First-principles data

optB88-vdW//rev-vdW-DF2 predicts that the reaction cyclo[CCHCHCHCH]* → cyclo[CCCHCHCH]* + H* on Si-terminated C49-TiSi2(021) (axes a < c < b) (remark: not checked against measurements) has a reaction energy with each species adsorbed separately of -0.40 eV. RPBE//rev-vdW-DF2 predicts that the reaction O2* → 2 O* on Rh(111) precovered with 1.9 acac per nm² (1.57 nm² cell, acac: acetylacetonate) (remark: not checked against measurements) has a reaction energy with each species adsorbed separately of -2.33 eV.